Simulation summary

[rev-vdW-DF2] W(CH₃)₆ on the Si-precovered (14.5 atoms nm⁻²), Si-terminated tetragonal WSi₂(112) surface, 1.24 nm² cell (remark: an adsorbed state may be short-lived; the search may have missed a lower arrangement of the layer): shortest interfacial W–Si bond, adsorbate W to surface Si = 2.73 Å, largest W-C bond length inside the adsorbate = 2.26 Å